crystal; case; functional; remark; energy relative to AcBbA BaAcB stacking [meV per unit cell]; interlayer spacing between the facing atomic planes [Å]
a bilayer of α-In2Se3-type Al2Se3 (fourfold side down) on α-In2Se3-type Al2Se3 (fourfold side up) in AcBbA CbBaC stacking; sites lettered from the bottom, anions in capitals; optB86b-vdW; "not checked against measurements; sensitive to the choice of valence shells"; -3.87; 3.267